1. MoV2N3 [R32, No. 155]: OFR2 density of states within about 0.4 eV of the Fermi energy 0.407 states/eV per atom, formation energy referenced to the P-6m2 phases of MoN and VN -36.76 meV per atom
2. Sr4GeTe5 [I4/mmm], on the lattice of Sr4SnTe5: DFT (r2SCAN) (remark: without LO-TO splitting) highest-frequency Γ mode without LO–TO splitting 149 cm^-1
3. CsCl-type AlIr: WC density of states within about 0.2 eV of the Fermi energy 0.272 states/eV per atom, average band velocity magnitude at EF 3.611 10⁵ m/s
4. In5N2PAs2 [R3m, No. 160], +0.8% biaxial strain in the (0001) plane: DFT (r2SCAN) unit-cell edge length a 3.992 Å, lattice parameter c 49.10 Å, density 5.756 g cm⁻³, mean nearest-neighbor separation 2.370 Å, shortest center-to-vertex distance in the As coordination polyhedron 2.554 Å, longest As bond length in the first coordination shell 2.654 Å
5. Zn4BeS4Se [R3m, No. 160]: DFT (PBEsol) atomic volume 18.8 Å^3/atom
6. Ru3Si2 [P-3m1, No. 164]: DFT (r2SCAN) atomic volume 13.8 Å^3/atom
7. CuAuSrSi2 [I-4m2, No. 119]: DFT (r2SCAN) atomic volume 18.6 Å^3/atom
8. Cd3MgBa2Ge4 [C222, No. 21]: DFT (PBEsol) atomic volume 24.1 Å^3/atom
9. Pb2STe [R-3m, No. 166]: hybrid DFT (HSE06) computed lowest direct band-gap energy E_dir 0.915 eV
10. RhRuMoSi [I4/mmm, No. 139]: hybrid DFT (HSE06) bulk modulus K 301 GPa
11. InRu2Y3 [P4/mmm, No. 123], +2% biaxial strain in the (110) plane: WC atomic volume 21.7 Å^3/atom
12. Au3Zr2Al [P4/mmm, No. 123]: EAM (force field) C44 39.69 GPa, Poisson's ratio (Voigt–Reuss–Hill average) 0.419
13. TaLi3SSe3 [R3m, No. 160]: DFT (LDA) (remark: doubtful: it includes the strain energy of another functional's geometry) enthalpy of formation -1.01 eV per atom
14. SC16 GaAs, +0.75% biaxial strain in the (111) plane: HISS computed lowest direct band-gap energy E_dir 0.272 eV, ΔE vs. the undeformed cell 1.339 meV per atom, direction-averaged in-plane stress σip (positive for tension) 1.336 GPa [experimental value: unstrained GaAs (cubic, F-43m): band gap 1.4 eV (298 K)]
15. BaCdPb [P63/mmc]: r2SCAN+SOC density of states within about 0.2 eV of the Fermi energy 0.116 states/eV per atom
16. B4AlPSb4 [R3m]: hybrid DFT (HSE06) computed VBM–CBM gap 0.00 eV
17. SnAuMg [F-43m, No. 216], on the lattice of MgCuSn: DFT (r2SCAN) total EPC strength λ 0.257, electronic mean free path at T = 300 K 22.50 nm
18. CrReNi8 [P4/m]: DFT (PBEsol) (remark: without LO-TO splitting) highest-frequency Γ mode without LO–TO splitting 294 cm^-1
19. SnHf2S3Se3 [P3m1, No. 156], +3% biaxial strain in the (0001) plane, other dimensions held: DFT (LDA) ΔE vs. the undeformed cell 17.58 meV per atom, direction-averaged in-plane stress σip (positive for tension) 4.209 GPa
20. GaZnMg2Sr [I4mm, No. 107]: DFT (PBEsol) computed VBM–CBM gap 0.00 eV
21. Y6BiO12 [R-3], -1.6% uniaxial strain along [0001]: MACE-MPA-0 (machine-learned potential) atomic volume 14.3 Å^3/atom
22. Ti6CSb2 [P-62m, No. 189]: r2SCAN+SOC atomic volume 16.1 Å^3/atom
23. Pt3BaGe2 [P6/mmm, No. 191]: PET-OMat-S (machine-learned potential) (remark: doubtful: it relaxed to a cell whose proportions differ from the given one's by over 8%) atomic volume 20.0 Å^3/atom
24. Ga3Zn2La [P6/mmm, No. 191]: DFT (PBEsol) room-temperature resistivity 18.5 micro-ohm cm
25. ReV2 [P-3m1, No. 164]: DFT (PBEsol) C13 217.8 GPa, C33 375.9 GPa, C44 123.8 GPa, directionally averaged bare plasma frequency 6.349 eV, ħω_p,ab 6.105 eV, unscreened plasma frequency along c 6.810 eV
26. In4PAsSb2 [I-4, No. 82]: PET-MAD-S 1.6 (machine-learned potential) (remark: without LO-TO splitting) highest-frequency Γ mode without LO–TO splitting 294 cm^-1
27. AuPdNb6 [Pm-3, No. 200]: PBEsol+DMFT largest screened d-shell local moment in the paramagnetic phase 0.169 μB, max. d-shell μ_inst 1.756 μB, quasiparticle mass enhancement 1.154
28. SnPb2STeSe [Imm2, No. 44]: MACE-MPA-0 (machine-learned potential) minimum optical phonon frequency ω_min at the Γ point (imaginary modes negative) -59.62 cm^-1
29. Ti2BTe [R-3m, No. 166], on the lattice of Hf2BTe: LDA (VWN) density of states within about 0.2 eV of the Fermi energy 0.790 states/eV per atom, average band velocity magnitude at EF 2.762 10⁵ m/s
30. Mn2GaGe [I4mm]: DFT (r2SCAN) atomic volume 15.8 Å^3/atom
31. GaZnYMg [F-43m, No. 216], on the lattice of MgYAuGa: DFT (LDA) density of states within about 0.2 eV of the Fermi energy 0.238 states/eV per atom, average band velocity magnitude at EF 5.990 10⁵ m/s
32. Ti2MoSn [Cmcm]: PET-OMat-S (machine-learned potential) bulk modulus K 134 GPa